Simulation summary

amorphous InGaZnO4 of low density (4.75 g/cm³), Ga atom (bonded to 4 O; 3.65 Å from the defect) at an O vacancy (charge 0; the missing O was bonded to 1 Ga and 2 Zn; nearest metals Ga at 1.5 Å, Zn at 1.7 Å, Zn at 2.8 Å, In at 3.1 Å and Ga at 3.6 Å)
functional: HSE06 on r²SCAN geometries
remark: such values missed their lab check; a learned potential made the glass
⁷¹Ga NMR quadrupolar coupling parameter C_Q: 21.0 MHz